At the r2SCAN+SOC level, titanium iron boride (Ti2FeB6) [#166] shows a density of states within about 0.2 eV of the Fermi level of 0.317 states/eV per atom, a largest spin moment on one atom of 3.121 μB and a largest orbital moment on one atom, in size of 0.043 μB.
At the hybrid DFT (HSE06) level, Ta5Rh [P4/mmm] (+2% biaxial strain in the (001) plane) shows a density of states within about 0.2 eV of the Fermi level of 0.653 states/eV per atom, an energy relative to the unstrained cell of 13.71 meV/atom and a mean in-plane stress, positive in tension of 6.521 GPa.
According to optB88-vdW, tantalum silicide (TaSi) [#63] has a density of states within about 0.2 eV of the Fermi level of 0.538 states/eV per atom.
According to HSEsol, MgAu5 intermetallic [#189] has a density of states within about 0.2 eV of the Fermi level of 0.227 states/eV per atom.
At the DFT (LDA) level, TiV4W intermetallic [#216] (+2% biaxial strain in the (001) plane) shows a density of states within about 0.2 eV of the Fermi level of 1.398 states/eV per atom, an energy relative to the unstrained cell of 7.623 meV/atom and a mean in-plane stress, positive in tension of 4.545 GPa.
At the DFT (PBEsol) level, ordered ZrIn0.5Ga0.5 [#123] shows a density of states within about 0.2 eV of the Fermi level of 0.676 states/eV per atom, a mean Fermi velocity of 4.169 10⁵ m/s, a shear modulus (Hill average) of 54.20 GPa, a Young's modulus (Hill average) of 139.7 GPa, an elastic constant C11 of 178.3 GPa and an elastic constant C12 of 73.44 GPa.
At the hybrid DFT (HSE06) level, D022 Ni3W shows a density of states within about 0.2 eV of the Fermi level of 0.500 states/eV per atom and a mean Fermi velocity of 4.238 10⁵ m/s.
At the hybrid DFT (HSE06) level, AuNiIn intermetallic [#216] shows a density of states within about 0.2 eV of the Fermi level of 0.449 states/eV per atom and a mean Fermi velocity of 9.341 10⁵ m/s.